With r2SCAN+rVV10 with HSE06 band edges, we obtain for La at the Ba position in Ba$_2$GeTe$_2$Se$_2$ (#11) (2e site at (0.22, 0.25, 0.05), most favorable growth conditions for the defect) a defect formation energy of the +1 charge state for E$_F$ at the valence band edge of -0.37 eV.
Calculations on a complex of an O-on-N antisite defect and Al at the Si position in sinoite (Si$_2$N$_2$O) with HSE yield a transition level ε(0/+) measured from the VBM of 0.05 eV and a transition level ε(0/+) measured down from the CBM of 6.55 eV.